W2S3Se, sheet, +1.5% uniaxial strain along a shortest lattice vector, other dimensions held | r2SCAN (remark: doubtful) | E<sub>vac</sub> − E<sub>VBM</sub>: 5.55 eV
Mg<sub>2</sub>ClBr<sub>3</sub>, freestanding sheet | PBE+D3(BJ) | E<sub>vac</sub> − E<sub>VBM</sub>: 7.31 eV